Calculated properties

| formula | space group | system | functional | remark | result |
|---|---|---|---|---|---|
| the reaction SiH2Cl2* → SiH2Cl* + Cl* on Si-terminated NiSi2(111) precovered with 15.6 Si per nm² | - | 1.15 nm² cell | harmonic transition-state theory on r2SCAN+rVV10//rev-vdW-DF2 | the same calculation in rev-vdW-DF2 missed its lab check on clean surfaces' barriers | log10 of the rate constant of the forward reaction in s⁻¹ at 200 °C 5.5; log10 of the rate constant of the forward reaction in s⁻¹ at 300 °C 6.6; log10 of the rate constant of the forward reaction in s⁻¹ at 400 °C 7.5; base-10 logarithm of the reactive sticking coefficient at 300 °C -6.5 |
| amorphous In-Ga oxide (In:Ga = 1:2) | - | O atom (bonded to 2 In and 1 Ga; 3.73 Å from the defect) at interstitial H (charge +1; as a hydroxyl; nearest metals Ga at 2.5 Å, In at 2.6 Å, Ga at 2.7 Å, Ga at 2.8 Å and In at 3.2 Å) | DFT-r2SCAN | such values missed their lab check; a learned potential made the glass | electric quadrupole coupling constant C_Q of the O-17 nucleus 5.19 MHz; EFG asymmetry parameter η 0.70 |
| Si3H8* dissociating to SiH3SiHSiH3* + H* on Co/Si-terminated CoSi(100) at 3.2 Me-amd/nm² | - | 1.56 nm² cell, Me-amd: N,N'-dimethylacetamidinate | RPBE//rev-vdW-DF2 | it may split as it lands; the layer has a lower arrangement that the search missed; the barrier may be far too high, as the path may not begin at the reactant's lowest pose; the reactant is unbound in this method, so this means little | forward activation barrier from the adsorbed reactant 2.51 eV |
| Cl diffusion along the coincidence interface of Mo(110) with Si-terminated 3C-SiC(111) | - | matched at 6:5 surface cells, rotated by 19.5°, SiC strained by 2.3% and 0.2% | RPBE | the same calculation in r2SCAN missed its lab check; an idealized interface; may depend on the cell's width | activation energy difference relative to bulk diffusion, along the easiest direction -0.72 eV; difference between grain-boundary and bulk activation energies plus segregation energy (lowest-barrier direction) -2.97 eV |
| I/θ-CuAl2(101) (Al/Cu-terminated), atomic adlayer | - | slab cell with a surface area of 1.41 nm² | RPBE//rev-vdW-DF2 | not checked against measurements | average formation energy per adsorbate with respect to I2 gas, 0.7 adsorbates/nm² -1.40 eV; average formation energy per adsorbate with respect to I2 gas, 2.1 adsorbates/nm² -1.40 eV; average formation energy per adsorbate with respect to I2 gas, 3.6 adsorbates/nm² -1.39 eV; average formation energy per adsorbate with respect to I2 gas, 4.3 adsorbates/nm² -1.38 eV; average formation energy per adsorbate with respect to I2 gas, 5.0 adsorbates/nm² -1.25 eV; average formation energy per adsorbate with respect to I2 gas, 6.4 adsorbates/nm² -1.10 eV |
| GaSe(0001) surface | P63/mmc, No. 194 | β-GaS-type structure, 16.1 Å slab, relaxed in the 1×1 cell, cut between atomic planes 3.31 Å apart, with Se outermost on both sides, for the Ga atom 1.16 Å below the outermost atom | r2SCAN+rVV10 | - | z − z_bulk (z along the outward surface normal) 0.00 Å; in-plane displacement from the bulk position 0.00 Å; net Bader charge 0.74 e; nearest-neighbor Ga-Ga distance 2.434 Å |
| F_O in amorphous Ga-Zn oxide (Ga:Zn = 2:1) | - | - | DFT-HSE06 | a learned potential made the glass; not checked against measurements | standard deviation over sites of the Fermi level, counted upwards from the conduction band minimum, at which the ion takes two electrons and parts into a neutral O vacancy and a distant ion (charge +1) 0.21 eV |
| chlorinated monoclinic HfO2(-111), with 9.2 Cl per nm² | - | ligand transfer Cl* + HBr → Br* + HCl, which hands Br to a top Hf atom (originally bonded to 4 O and 3 Cl), 1.31 nm² cell | HSE06-D3(BJ)//r2SCAN+rVV10 | not checked against measurements; includes the strain of a crowded layer | adsorption energy before reaction (negative if bound) -0.29 eV |
| oxygen transfer to the surface (MoOBr* → MoBr* + O*) on Si-terminated Mo3Si(110) with an initial Si adatom density of 17.7 nm⁻² | - | slab cell with a surface area of 1.35 nm² | optB88-vdW//rev-vdW-DF2 | the same calculation in rev-vdW-DF2 missed its lab check on clean surfaces' barriers; the saddle has no imaginary mode on a rigid slab; the search may have missed a lower arrangement of the layer | transition-state energy relative to that on the clean surface, both referenced to the gas phase -0.34 eV |
| single Sb atom adsorbed on Pt(100) | - | - | r2SCAN+rVV10 | not checked against measurements | adatom binding energy relative to the free atom (negative = bound) -6.004 eV |
| amorphous In-Ga oxide (In:Ga = 3:1) | - | O atom (bonded to 2 In and 1 Ga; 2.41 Å from the defect) at an O vacancy (charge +2; the missing O was bonded to 3 In; nearest metals In at 2.5 Å, In at 2.6 Å, In at 2.9 Å, Ga at 3.1 Å and In at 3.2 Å) | HSE06 on r2SCAN geometries | such values missed their lab check; a learned potential made the glass; includes a lasting rearrangement of the glass | electric quadrupole coupling constant C_Q of the O-17 nucleus 5.32 MHz |
| aqueous cleavage of the Si-N bond of the silicon oxynitride cluster model Si(OSiH3)(NH2)2-NHSiH3 by OH⁻ with N(CH3)4⁺ | - | microsolvated by 3 additional H2O, c(preassociated etchant) = 1 mol/L, associative path | r2SCAN-D4/SMD//B3LYP-D4 | this method missed its lab check; the change with temperature is unreliable; probably overstates the barrier, as another protonated group would leave first; ωB97M-V's Si-N barriers are far below those from measured etch rates | log₁₀(k_TST/s⁻¹) per bond (80 °C, [preassociated etchant] = 1 M) 3.6 |
| 4H-CSi | - | (Be_Si–Cl_C) defect complex, 4H, q = -1, Si site (4 × C at 1.88–1.89 Å) + C site (4 × Si at 1.88–1.90 Å) | DFT-r2SCAN | - | average Bader charge of 3 C atoms 2.3 Å from the defect center -2.77 e; average Bader charge of 2 Si atoms 2.8 Å from the defect center 2.72 e; average Bader charge of 5 Si atoms 3.1 Å from the defect center 2.74 e; Bader charge of one Si atom 3.2 Å from the defect center 1.90 e; average Bader charge of 3 Si atoms 3.7 Å from the defect center 2.74 e |
| an O vacancy with 2 N in place of 2 O beside it near the interface of amorphous SiO2 on amorphous InGaZnO4 | - | 0.7 Å into the amorphous InGaZnO4 from interface 2 | TASK | one site in one model; shallow levels aren't counted; its depth differs with its charge | q(EF = E_VBM), a-InGaZnO4 2 e; thermodynamically stable charge state for EF at the a-InGaZnO4 CBM -2 e |
| single O2 molecule in an interstitial position in amorphous 1:2 Ga-Zn oxide | - | averaged over void-adjacent sites | DFT-r2SCAN | a learned potential made the glass; not checked against measurements; it may sooner change its charge at most sites; a lower hop is often missed; one hop doesn't show how mobile it is; the sites that gave a value needn't be typical | lowest activation barrier ΔE‡ for single-step O2 migration (charge 0) 1.35 eV |
| Hf(NH2)(HI)I* formation from Hf(NH3)I2* on Hf/N-terminated HfN(100) | - | - | optB88-vdW//rev-vdW-DF2 | this method puts whole depositions too far uphill | energy change of the surface reaction, each species adsorbed on its own 1.31 eV |
| interstitial In near the a-Al2O3/a-InGa3Zn2O8 interface | - | 2.8 Å into the amorphous InGa3Zn2O8 from interface 1, bonded to 6 O at charge +3, bonded to 1 Ga + 3 O at charge +1, Fermi level at the VBM of amorphous InGa3Zn2O8, against tetragonal In | HISS | one site in one model; includes a wider rearrangement of the stack; not converged with the cell's size; a hybrid's energy for a metal is a doubtful reference; not checked against measurements | defect formation energy in charge state +3 -8.69 eV |
| the aqueous cleavage of the Si-O bond of Si(GeH3)3-OH (a cluster model of SiGe) by HF | - | 3 further explicit waters, etchant at 1 mol/L, associative path | LC-ωPBE-D3(BJ)/SMD//B3LYP-D4 | this method missed its lab check | Δ‡G at 25 °C (greatest increase from the reactants or any preceding local minimum) 65.9 kJ/mol; base-10 logarithm of the per-bond Eyring rate in s⁻¹ at 25 °C and an etchant concentration of 1 mol L⁻¹ 1.2 |
| otherwise clean Ge(001)-2×1 with its in-plane lattice constant strained by +1.5% | - | reaction SiH2Cl* → SiH2* + Cl* (decomposition of an adsorbed fragment; the group's Cl moves to a surface Ge atom that is three or more bonds from its site, and its Si atom bonds to a surface Ge atom that is two bonds from its site) at the two atoms of one dimer (Ge-SiH2Cl and Ge-Cl), in-plane supercell area 2.64 nm² | rev-vdW-DF2//r2SCAN+rVV10 | not checked against measurements | reaction energy to the product, at the best site found 0.13 eV |
| hydroxylated α-cristobalite SiO2(101) surface (4.9 ≡Si–OH per nm²) with HCl added at 2.5 per nm² | - | one impact of a neutral 50 eV Ar atom, incident along the normal, on a line that passes 1.64 Å from O 0.3 Å below the top and 1.97 Å from H at the top, slab at 0 K | r2SCAN+rVV10 on r2SCAN geometries | not checked against measurements; a longer run might end differently; one trajectory, not a mean | residual energy change of the relaxed slab with the Ar and everything it emitted, at rest, versus the pristine slab and the isolated projectile 11.37 eV |
| amorphous In-Ga-Zn oxide (In:Ga:Zn = 2:1:2) | - | O atom (bonded to 2 In and 2 Ga; 3.90 Å from the defect) at an O vacancy holding two H (charge +2; as one H on metal and a hydroxyl; the missing O was bonded to 2 In and 1 Zn; nearest metals In at 1.8 Å, Zn at 2.5 Å, Zn at 2.7 Å, In at 2.8 Å and Zn at 3.2 Å) | DFT-r2SCAN | such values missed their lab check; a learned potential made the glass; the structure isn't a minimum in HSE06; includes a lasting rearrangement of the glass; the sign means little, as η is near 1 | electric quadrupole coupling constant C_Q of the O-17 nucleus 1.46 MHz; EFG asymmetry parameter η 0.94 |
| Si(100)-(2×1), with one H on each dimer atom | - | reaction Si-H* + MgCp2 → Si-C5H5* + MgH(C5H5) (ligand's swap with surface hydrogen), 1.18 nm² cell | transition-state theory on r2SCAN+rVV10 | not checked against measurements | base-10 logarithm of the forward reaction rate constant (s⁻¹) from the adsorbed complex at 100 °C -8.5; base-10 logarithm of the forward reaction rate constant (s⁻¹) from the adsorbed complex at 200 °C -4.0; base-10 logarithm of the forward reaction rate constant (s⁻¹) from the adsorbed complex at 300 °C -1.0; base-10 logarithm of the forward reaction rate constant (s⁻¹) from the adsorbed complex at 400 °C 1.0 |
| Ru(0001) with 1 ML of H in fcc sites | - | C atom (in a molecule with no bond to the surface; bonded to H, 2 C and Ru; one of 8 alike) of intact adsorbed Ru(EtCp)2, surface concentration Γ = 0.99 nm⁻² | r2SCAN ΔSCF on r2SCAN+rVV10 geometries | its lab check passed, but had no case like this; the hole is probably overscreened in this small cell | C 1s binding energy (referenced to the Fermi level, calibrated to one measured line) 284.27 eV |
| Ca-doped layered hexagonal ZnO (8.33% of cation sites, layers held flat) | - | lattice-matched in plane to wurtzite (0001), biaxially strained by +1%, one SQS supercell (Zn44Ca4O48) | DFT-PBEsol | the same calculation in HSE06 missed its lab check | computed Eg (counting any defect levels) 1.22 eV |
| water-induced rupture of the Ge–Ge bond in the model germanium cluster GeH(GeH3)(OH)-GeH3 with the aid of H3PO4 in aqueous medium | - | with 3 extra water molecules treated explicitly, 1 mol L⁻¹ etchant, direct pathway involving no adduct | ωB97M-V/C-PCM//B3LYP-D4 | this method missed its lab check; in ωB97M-V/SMD it lies below a neighboring minimum, so is no barrier from that side | ΔG‡(TS2, H transfer) measured from the separated reactants at 25 °C 163.5 kJ/mol |
| dissociation of adsorbed Ni(NO) into adsorbed Ni and adsorbed NO on the Al-terminated Ni2Al3(10-11) surface | - | - | optB88-vdW//rev-vdW-DF2 | the same calculation in rev-vdW-DF2 missed its lab check; a ligand is bound by another atom than usual | forward activation barrier from the adsorbed reactant 0.22 eV |
| clean W(110) | - | O atom (bonded to O) of intact adsorbed O2, surface concentration Γ = 0.88 nm⁻² | r2SCAN ΔSCF on r2SCAN+rVV10 geometries | its lab check passed, but had no case like this; at best metastable, as a reacted form is lower | O 1s binding energy (referenced to the Fermi level, calibrated to one measured line) 530.14 eV |
| one B atom on suspended monolayer h-BN with a tetravacancy from removing one N and its three nearest neighbours, its 6 edge atoms each passivated by one H | - | at the point of landing | r2SCAN+rVV10 | bonds of the sheet break open | computed E_gap(Γ) for a sheet supercell of 74 atoms 2.13 eV |
| sinoite (N2OSi2) | - | point defect Sb_Si, μ_tot(q = -1) = 0 μB, μ_tot(q = -2) = 1 μB | DD-r2SCAN | one charge is never the lowest (negative U); the same atoms are lower as another defect; such values missed their lab check | emission FWHM at 0 K for hole capture in charge state -2 0.56 eV |
| wurtzite OZn | - | (Cu_Zn–Na_Zn) defect complex, charge 0, spin 1, about Cs symmetry, nucleus: Zn with 4 O at 1.95 to 2.04 Å, 3.23 Å from the atom with the most spin, mean of 2 alike | DFT-HSE06 | the isotropic part lacks core polarization | isotropic hyperfine coupling constant of ⁶⁷Zn -3.47 MHz; axial component (A∥ − A_iso)/2 of the ⁶⁷Zn hyperfine tensor -0.50 MHz |
| amorphous In-Ga-Zn oxide (In:Ga:Zn = 1:2:1) | - | O atom (neighbours Ga at 1.91 Å (which has 4 O), Ga at 1.92 Å (4 O), In at 2.28 Å (5 O), In at 2.38 Å (6 O)), defect-free, quenched sample 5, 1 eV broadening, energy scale calibrated to ZnO's measured peak | r2SCAN with a full core hole | not checked against measurements; a learned potential made the glass | O K-edge XANES peak height (absolute cross section, peak 1 of 3) 1.22 Mb; O K-edge absorption cross section at the 2nd of 3 peaks 0.89 Mb; O K-edge XAS peak height (absolute cross section, 3rd of 3 peaks) 0.40 Mb |
| hydroxylated hexagonal La2O3(0001) (10.0 OH/nm²) | - | O atom (bonded to H and C, and to La of the surface; donating an H bond to O) of intact adsorbed hexafluoroacetylacetone (enol), surface concentration Γ = 0.83 nm⁻² | r2SCAN on r2SCAN+rVV10 geometries | one of several forms of this termination; the surface is metastable, as it has a lower form; a bond of the surface opens; a little less sure, as it converged slowly | net Bader charge of the core-ionized oxygen atom, core-hole charge included -0.75 e; number of electrons gained by the adsorbate on core-hole formation from Bader analysis, which overestimates the charge transfer 0.21 |